First-principles data

With MACE-MPA-0+D3(BJ) (machine-learned potential), we obtain for O3PtSr in Cmcm a formation enthalpy of -1.73 eV atom⁻¹.
With LDA, we obtain for C6Cl2P2S4 in P21/c (remark: doubtful: it includes the strain energy of another functional's geometry) a formation enthalpy of 0.15 eV atom⁻¹.
Calculations on WSi2 (tungsten disilicide) in Pnma (ε_biax = +0.8% in the (001) plane) with mBEEF yield a DOS within ~0.4 eV of E_F of 0.097 states/eV per atom.
Calculations on Al4CoIr2Ni in P4mm with rVV10 yield a total magnetic moment per atom of 0.08 μ_B/atom.
Calculations on Fe3MnNiPt in Pmm2 (at 7.5 GPa) with PBEsol (remark: doubtful) yield an average volume per atom of 11.3 Å³ per atom.
Calculations on MnTe4Ti in P-3m1 (ε_biax = +3% in the (0001) plane) with BEEF-vdW yield a total magnetic moment per atom of 0.51 μ_B/atom.
Calculations on Cu2FeNi9 in P4/mmm (ε_[001] = +2.4%, uniaxial) with r2SCAN yield an average transverse strain of -0.904 %.
With HSE06, we obtain for ordered Ga0.6Al0.4P0.8As0.2 in R3m (keeping the In3Al2P4As lattice) a calculated band gap of 1.38 eV.